Calculated properties

gas-phase reaction Ta(NMe2) → Ta + NMe2 | PBE0-D3(BJ) | interatomic distance from tantalum to the nitrogen atom of the leaving ligand in the reactant 1.917 Å | total WMBO to the leaving ligand 1.31 | relaxed bond force constant k_relaxed for the bond that dissociates 423 N/m | Q_Bader(L), L = leaving ligand, reactant geometry -0.48 e | unrelaxed electronic dissociation energy 361 kJ/mol
gas-phase reaction Ta(NEtMe)5 → Ta(NEtMe)4 + NEtMe | PBE0-D3(BJ) | interatomic distance from tantalum to the nitrogen atom of the leaving ligand in the reactant 2.040 Å | total WMBO to the leaving ligand 0.92 | relaxed bond force constant k_relaxed for the bond that dissociates 271 N/m | Q_Bader(L), L = leaving ligand, reactant geometry -0.54 e | unrelaxed electronic dissociation energy 382 kJ/mol